{"formula": "y-Y2Si2O7", "case": "Zr atom occupying an Y lattice site", "xc": "r2SCAN with HSE06 band edges", "remark": "further charges may be stable", "emission linewidth at room temperature for hole capture by the 0 charge state [eV]": 0.71}
{"formula": "2H-AlN", "case": "Y-S pair (Y(Al)–S(N))", "xc": "HSE06 hybrid DFT", "pair binding energy for Fermi level at the valence band maximum (positive if bound) [eV]": -0.43, "pair binding energy for Fermi level in the middle of the gap (positive if bound) [eV]": -0.31, "pair binding energy for Fermi level at the conduction band minimum (positive if bound) [eV]": -0.08, "pair binding energy for neutral defects (positive if bound) [eV]": -0.08}
{"formula": "monoclinic AsSe2", "sg": "C2", "case": "P atom occupying a Se lattice site, Wyckoff position 4c at (0.03, 0.28, 0.93), growth conditions giving the defect its lowest formation energy", "xc": "r2SCAN+rVV10 with HSE06 band edges", "defect formation energy at the valence band maximum (q = +1) [eV]": 0.68, "defect formation energy at the valence band maximum (q = -1) [eV]": 1.56}
{"formula": "zircon-type LuVO4", "case": "Si atom occupying a vanadium lattice site", "xc": "r2SCAN with HSE06 band edges", "remark": "further charges may be stable", "number of unpaired electrons per defect of charge 0": 1, "number of unpaired electrons per defect of charge -1": 0.00}